We ran LAK on r2SCAN geometries on an O atom (bonded to 2 In and 1 Ga at 1.84 to 2.11 Å) in amorphous InGaZnO<sub>4</sub> generated with a cooling rate of 270 K/ps (melt-quench model no. 7, without defects) (remark: such values missed their lab check; a learned potential made the glass) and found that its quadrupole coupling C_Q of ¹⁷O is 5.52 MHz.
We ran HSE06 on r2SCAN geometries on an O atom (bonded to 2 Ga and 2 Zn; 3.89 Å from the defect) at an O vacancy holding two H (charge +2; as one H on metal and a hydroxyl; the missing O was bonded to 3 Ga; nearest metals Ga at 1.8 Å, Ga at 1.9 Å, Ga at 2.2 Å, Ga at 3.4 Å and Ga at 3.7 Å) in amorphous Ga-Zn oxide (Ga:Zn = 5:1) (remark: such values missed their lab check; a learned potential made the glass) and found that its quadrupole coupling C_Q of ¹⁷O is 3.27 MHz.
We ran r²SCAN on an O atom (bonded to 2 In and 1 Ga; 3.00 Å from the defect) at interstitial H (charge -1; as a hydroxyl; nearest metals Ga at 2.5 Å, Ga at 2.5 Å, Ga at 2.5 Å, In at 2.5 Å and Ga at 3.1 Å) in amorphous oxide of In and Ga in the atomic ratio 1:1 (remark: such values missed their lab check; a learned potential made the glass; metals trap two of the electrons, and in HSE06 such forms are almost never as stable as charge +1; includes a lasting rearrangement of the glass) and found that its quadrupole coupling C_Q of ¹⁷O is 4.41 MHz and its field-gradient asymmetry η is 0.54.
We ran HSE06 on r2SCAN geometries on an O atom (bonded to 2 In and 1 Zn; 2.96 Å from the defect) at interstitial H (charge -1; as H on metal; nearest metals In at 1.9 Å, In at 2.0 Å, Zn at 3.1 Å, Zn at 3.3 Å and Zn at 3.5 Å) in non-crystalline In–Ga–Zn oxide with [In]:[Ga]:[Zn] = 2:1:2 (remark: such values missed their lab check; a learned potential made the glass; usually not the lowest form at this charge; includes a lasting rearrangement of the glass) and found that its quadrupole coupling C_Q of ¹⁷O is 5.74 MHz.
When an O atom (bonded to 2 In, 1 Ga and 1 Zn at 1.81 to 2.31 Å) in non-crystalline In–Ga–Zn oxide with [In]:[Ga]:[Zn] = 1:3:2 (melt-quench model no. 3, without defects) is calculated with LAK on r2SCAN geometries (remark: such values missed their lab check; a learned potential made the glass; the sign means little, as η is near 1), the quadrupole coupling C_Q of ¹⁷O is 3.06 MHz.
When an O atom (bonded to 3 In; 3.71 Å from the defect) at interstitial H (charge -1; as a hydroxyl; nearest metals In at 2.6 Å, In at 2.7 Å, In at 2.8 Å, In at 2.9 Å and In at 3.0 Å) in In<sub>2</sub>O<sub>3</sub> with an amorphous structure is calculated with r²SCAN (remark: such values missed their lab check; a learned potential made the glass; metals trap two of the electrons, and in HSE06 such forms are almost never as stable as charge +1; includes a lasting rearrangement of the glass), the quadrupole coupling C_Q of ¹⁷O is -4.31 MHz and the field-gradient asymmetry η is 0.80.
We ran LAK on r2SCAN geometries on an O atom (bonded to 2 In and 2 Zn at 2.01 to 2.13 Å) in amorphous In-Ga-Zn oxide (In:Ga:Zn = 5:1:6) (defect-free, quenched sample 1) (remark: such values missed their lab check; a learned potential made the glass; the sign means little, as η is near 1) and found that its quadrupole coupling C_Q of ¹⁷O is 2.74 MHz.
When an O atom (bonded to 2 Ga and 1 Zn; 2.98 Å from the defect) at an O vacancy (charge 0; the missing O was bonded to 3 Ga; nearest metals Ga at 1.4 Å, Ga at 1.6 Å, Ga at 2.3 Å, Ga at 3.4 Å and Zn at 3.4 Å) in amorphous Ga-Zn oxide (Ga:Zn = 2:1) is calculated with HSE06 on r2SCAN geometries (remark: such values missed their lab check; a learned potential made the glass), the quadrupole coupling C_Q of ¹⁷O is 5.99 MHz.